Calculated properties

Task: estimate the DFT-PBEsol result for SnGe2O6 (C2).
Answer: theoretical electronic band gap 2.54 eV

Q: What does optB86b-vdW give for Te3V2 (R-3, No. 148) ((0001) in-plane biaxial strain of +1%)?
A: The theoretical electronic band gap is 0.00 eV.